compound & space group & system & method & remark & result & lab value \\
\hline
Ga$_5$AlP$_6$ & P3m1 & -1% biaxial strain in the (0001) plane & HSE06@PBE & - & calculated band gap 2.08 eV & - \\
delafossite ScCuO$_2$ & R$\bar{3}$m & at 4.5 GPa & DFT (LDA) & - & electron effective mass m* 0.62 mₑ & - \\
ordered Sn$_{0.5}$Si$_{0.5}$O$_2$ & I4$_1$md & - & BLYP & doubtful: it includes the strain energy of another functional's geometry & formation energy per atom -1.86 eV/atom & - \\
HfTe$_2$I$_2$ & - & nanosheet & DFT-r2SCAN & without LO-TO splitting & highest Γ-point phonon frequency 226 1/cm & - \\
Pt$_5$NiGe$_3$Si & Amm2 & -3% uniaxial strain along [100] & MACE-MPA-0 (machine-learned potential) & - & total energy per atom referenced to zero strain 9.666 meV/atom; uniaxial stress (+ tensile, − compressive) -6.589 GPa & - \\
orthorhombic ferrous disulfide & - & +2% biaxial strain in the (001) plane, other dimensions held & PET-MAD-S 1.6 (machine-learned potential) & - & total energy per atom referenced to zero strain 12.36 meV/atom; average in-plane stress (tensile positive) 7.015 GPa & - \\
rhombohedral diindium trioxide & - & +2% biaxial strain in the (0001) plane, other dimensions held & DFT-PBE & doubtful & mean high-frequency relative permittivity 5.759; n$_∞$ (orientational average) 2.400 & unstrained In2O3 (Ia-3): refractive index = 1.95 (at 1250 nm); unstrained In2O3 (bixbyite, Ia-3): electronic permittivity = 4.6 \\
LiPb & P$\bar{6}$m2 & - & LDA+SOC & - & near-Fermi-level density of states (DOS, window half-width ≈ 0.2 eV) 0.354 states/eV per atom & - \\